Simulation summary

Within r²SCAN, Pt4Bi3Sb5 (R3) is found to have an atomic volume of 24.0 Å³ per atom.